Computed values

AlAs (001) contacted by Tb by DFT-r2SCAN -> interfacial energy σ -2.03 J/m²
Ir(001) on Sr-ended SrHfO3(010) (orthorhombic perovskite structure) by r2SCAN+rVV10 (remark: this method failed a lab check: a work of adhesion's change between two substrates) -> ideal work of separation 1.37 J/m², adhesion energy Wad (capped at twice the metal's surface energy) 1.37 J/m², θc 128 deg
TiSi2 (021) (Cmcm)/YAlO3 (100) (Pnma), lattice match 2 by r2SCAN+rVV10 with HSE06 band edges (remark: this method failed a lab check: a barrier's change between two metals on one substrate) -> n-type Schottky barrier 2.92 eV, p-type Schottky barrier 4.43 eV
ZnSe (111)A (F-43m) on a CdBr2 (0001) (P63mc) [4H polytype] substrate by r2SCAN+rVV10 -> ideal work of separation 0.280 J/m², shortest film–substrate distance 3.13 Å, interface dipole Δ 0.465 eV
FeGa3 (001) (P42/mnm) on an InAs (100) (F-43m) substrate by r2SCAN+rVV10 -> shortest film–substrate distance 2.30 Å, interface dipole Δ -1.10 eV
SrWO4 (112) (I41/a) on a La2SiO5 (100) (P21/c) substrate by r2SCAN+rVV10 -> ideal work of separation 1.28 J/m², shortest film–substrate distance 2.47 Å, interface dipole Δ 1.81 eV
Be3Hf deposited on ZrO2 by DFT-r2SCAN (remark: a learned potential made the glass) -> work function of the metal surface exposed by separating the interface 3.83 eV, work of separation with slabs frozen at the interface geometry 3.94 J/m²
TiAl3 (112) (I4/mmm) on a CaWO4 (001) (I41/a) substrate by r2SCAN+rVV10 (remark: this method failed a lab check: work of separation) -> ideal work of separation 1.51 J/m²
Pt (100) (Fm-3m) on a MgSe (100) (Fm-3m) substrate by r2SCAN+rVV10 (remark: this method failed a lab check: work of separation) -> ideal work of separation 1.77 J/m²
ZrNCl/SnSe2 van der Waals heterostructure by r2SCAN+rVV10 with HSE06 band edges -> CBO (ZrNCl − SnSe2) 0.531 eV
Na (110) (Im-3m) on a Ti3Al (20-21) (P63/mmc) substrate by r2SCAN+rVV10 -> ideal work of separation 1.24 J/m², shortest film–substrate distance 3.08 Å, work function of Na minus that of Ti3Al -1.22 eV
Mo (100) contact to 1L ZrS2 by r2SCAN+rVV10 (remark: the sheet didn't stay whole) -> unrelaxed interfacial cleavage energy 3.15 J/m², out-of-plane spacing between the 2D layer and the electrode 1.50 Å, work function Φ of the contact 3.92 eV, VL shift on addition of the two-dimensional layer 1.39 eV
Fm-3m Cu(110) on R3m BaTiO3(11-20) by r2SCAN+rVV10 -> shortest film–substrate distance 1.94 Å, interface dipole Δ 0.982 eV
ZnTe (110) (F-43m)/Si (110) (Fd-3m) heterostructure, lattice match 2 by r2SCAN+rVV10 with HSE06 band edges -> VBO (ZnTe − Si) -0.504 eV, CBO (ZnTe − Si) 0.414 eV [observed: the interface of Si with ZnTe: valence band offset 0.85 eV (Si's edge is the higher, amorphous Si on cleaved ZnTe, photoemission), conduction band offset 0.3 eV (ZnTe's edge is the higher, amorphous Si on cleaved ZnTe, photoemission)]
Y2ZrN3 (space group P-3m1) by r2SCAN+rVV10 -> DFT (r2SCAN+rVV10) work of adhesion to the copper (001) surface 2.10 J/m²
LiRhO2 (10-14) (R-3m) on a SrF2 (110) (Fm-3m) substrate by r2SCAN+rVV10 -> ideal work of separation 0.961 J/m², shortest film–substrate distance 2.08 Å, interface dipole Δ 1.28 eV